Q: What does r2SCAN+rVV10 give for the (0 1 0) surface of triclinic C$_{16}$H$_{12}$MnN$_{2}$O$_{4}$ (P$\bar{1}$, No. 2) (top layer a half-occupied layer of H, then a half-occupied layer of H and C)?
A: The γ$_{surf}$ is 0.1 J/m2.

Task: estimate the DFT (r2SCAN) result for the TbIr2Si2 (103) surface (I4/mmm, #139) (top layer Ir, then Si).
Answer: γ$_{surf}$ 1.9 J/m2

Task: estimate the DFT (r2SCAN) result for the (10$\bar{1}$0) surface of hexagonal C40 titanium disilicide (top layer a half-occupied layer of Ti, then 2 Si).
Answer: γ$_{surf}$ 1.9 J/m2

Task: estimate the DFT (r2SCAN) result for the (01-12) surface of Ca2RhZn3 (R-3m) (ending in half a plane of Zn over Ca).
Answer: γ$_{surf}$ 0.9 J/m2